formula & symmetry & system & method & remark & result \\
\hline
As4CuZr2 & P-4m2 & - & r2SCAN & - & cell length a 3.759 Å; unit-cell edge length c 9.183 Å \\
Al4CoCu3(110) surface & P4/mmm & film thickness 6.2 Å & PBEsol+DMFT & - & maximum dynamically screened moment of a d shell in the paramagnetic state 0.476 μ_B; maximum instantaneous local moment of a d shell 1.391 μ_B; quasiparticle mass enhancement 1.550 \\
GeSi11 & C222 & neutral Li interstitial (Li_i), 24-atom host supercell & r2SCAN & - & largest displacement of a host atom 0.074 Å \\
GePtSiZr2 & C2/m & - & PET-OMat-S (machine-learned potential) & - & Hill shear modulus 66.36 GPa; E_VRH 173.6 GPa; highest Γ-point phonon frequency of the simulation cell 380.6 1/cm; Poisson's ratio (Voigt–Reuss–Hill average) 0.308; speed of sound (longitudinal, polycrystalline) 5.162 km s⁻¹; transverse wave speed cT in a polycrystalline solid 2.719 km s⁻¹ \\
PdGa5 & I4/mcm & neutral Ga-on-Pd antisite, 24-atom cell & BEEF-vdW & doubtful & density of states N(E) averaged over approximately EF ± 0.4 eV 0.291 states/eV per atom \\
Nb3Se2 & - & neutral missing Se atom (VSe) in a sheet, 45-atom host supercell & LDA & - & density of states N(E) averaged over approximately EF ± 0.4 eV 0.492 states/eV per atom \\
I4NbSe48Ta11 & P2 & - & PBEsol & - & mean atomic volume 26.2 Å³ per atom \\
AsK2Pb2Sb(11-20) surface & P3m1 & film thickness 4.4 Å & HSE06 & - & calculated smallest valence-to-conduction band gap at the same k-point 1.179 eV \\
GaPdRhZn & - & slab model of the (110) surface, thickness of about 8 Å, with substitution of the outermost Ga by Al & HSE06 & doubtful & density of states N(E) averaged over approximately EF ± 0.2 eV 0.299 states/eV per atom \\
Mg2O4Si & P-3m1 & Sc incorporated on the Mg sublattice (ScMg) (site 1 of 2), 1 of 8 replaced & PBEsol & - & substitutional energy 0.18 eV \\
Se2SnTa(11-20) surface & P63/mmc & film thickness 6.8 Å & HSE06 & - & density of states N(E) averaged over approximately EF ± 0.2 eV 0.192 states/eV per atom \\
PdTiZr & I4mm & Sc incorporated on the Ti sublattice (ScTi), 1 of 9 replaced & r2SCAN & - & substitutional energy -0.11 eV \\
Al2As3In2P(11-20) surface & P3m1 & film thickness 8.2 Å & r2SCAN & - & calculated band-gap energy 1.86 eV \\
L10 AuCu(101) surface & - & film thickness 6.6 Å & PBEsol & - & calculated band-gap energy 0.00 eV \\
N3Ti5V & Cmmm & Fe incorporated on the vanadium sublattice (Fe_V), 1 of 4 replaced & HSE12 & doubtful: the cells may be in different spin or electronic states, so their differences needn't come from the stated change & total magnetization of the cell 6.247 μ_B \\
ZrTiB4 & P6/mmm & (11-20) surface, 9.3 Å film & BLYP & doubtful: it includes the strain energy of another functional's geometry & surface energy 2.95 J/m^2 \\
Bi6SeS5Te3 & Cm & - & vdW-DF2 & doubtful: it includes the strain energy of another functional's geometry & enthalpy of mixing ΔH_mix from the R3m end members Bi2Se2Te and Bi2S2Te -2.269 meV/atom \\
Ag5AuCu & P2/m & - & PBEsol & doubtful: the k-mesh, or the interpolation on it, may be too coarse & cell length a 4.892 Å; b-axis length 2.826 Å \\
NTiV & P3m1 & - & BEEF-vdW & - & density of states N(E) averaged over approximately EF ± 0.4 eV 0.552 states/eV per atom \\
AuCu6Sn5 & P-6m2 & Pt incorporated on the Cu sublattice (PtCu) (site 1 of 3), 1 of 18 replaced & r2SCAN & doubtful & substitutional energy -1.33 eV \\
F5LaSr & P4/mmm & - & PBEsol+D3 & - & calculated band-gap energy 5.43 eV \\
Sr3In2As4 & C2/m & (010) surface, 8.7 Å film & HSE06 & - & mean nearest-neighbour (NN) spacing 2.723 Å; separation of the film's two opposite outermost atomic planes 6.757 Å; shortest nearest-neighbor distance 2.484 Å \\
KMnCl3 & P21/m & (010) surface, 7.8 Å film & PBEsol+DMFT & not the ground state & calculated band-gap energy 5.50 eV \\
Co2PtY5 & Fmmm & neutral missing Pt atom (VPt), 32-atom host supercell & r2SCAN & - & mean outward NN displacement Δr around the defect 0.056 Å; largest displacement of a host atom 0.081 Å \\
CsI6Rb2Y & R3 & neutral missing Rb atom (VRb) (site 1 of 2), 30-atom host supercell, chemical potentials taken from the elemental phases & SCAN+rVV10 & doubtful: it includes the strain energy of another functional's geometry & defect formation enthalpy ΔHf 4.32 eV \\
PtY5Zn4(101) surface & P4/mmm & film thickness 13.8 Å & PBEsol & - & WF 3.45 eV \\
BaAsF & Cmcm & (001) surface, 8.7 Å film & r2SCAN+SOC & doubtful: it includes the strain energy of another functional's geometry & surface energy 0.44 J/m^2 \\
CoNiPd2Sb8 & P-1 & - & MACE-MPA-0 (machine-learned potential) & - & formation energy per atom -0.24 eV/atom \\
AlCCrZr & P-6m2 & - & v2-sregTM & - & density of states N(E) averaged over approximately EF ± 0.4 eV 0.512 states/eV per atom; spin polarization near EF 21.60 %; largest on-site spin moment 1.922 μ_B \\
AuFrSe(100) surface & Cmcm & film thickness 14.6 Å & HSE06 & - & surface energy 0.13 J/m^2 \\
CaO6Pd2Sr & Amm2 & - & MS2 & - & mean atomic volume 11.8 Å³ per atom \\
AgBaGeMg2 & I4mm & neutral Ge antisite on the Ag site (GeAg), 25-atom host supercell, chemical potentials taken from the elemental phases & MACE-MPA-0 (machine-learned potential) & - & defect formation enthalpy ΔHf -0.49 eV \\